{"compound": "NaMnPO5", "space_group": "P-1", "system": "+1.5% shear strain between [001] and [010]", "method": "PBEsol", "maximum site-projected spin moment [μB]": 2.368, "strain energy per atom [meV per atom]": 0.245, "τ [GPa]": 0.517}